## Bi₂Hf₆Mn (space group P6̄2m), (101̄0) face
DFT-r2SCAN results
surface energy: 1.2 J/m²